First-principles data

| crystal | symmetry | case | functional | remark | result |
|---|---|---|---|---|---|
| corundum (aluminum(III) oxide) | - | Ir_Al defect, net spin moment: 2 μB for charge -2, 1 μB for charge -3 | DFT-r2SCAN | one charge is never the lowest (negative U); the spin is unsure; one vibration describes it poorly; such barriers missed their lab check, and real ones can be far lower | electron capture barrier E_b (classical, CCD, initial charge state q = -2) 0.73 eV |
| bixbyite In2O3 | Ia-3 | vacancy of O, charge +1, spin 1/2, about C1 symmetry, nucleus: O with 4 In at 2.15 to 2.28 Å, 2.15 Å from the atom with the most spin | PBEsol on HSE06 geometries | probably depends on the cell's size | ¹⁷O isotropic hyperfine coupling constant -49.7 MHz; ¹⁷O axial hyperfine parameter b with A∥ = a + 2b -3.33 MHz; Voronoi atomic spin population ρ 0.034 electrons |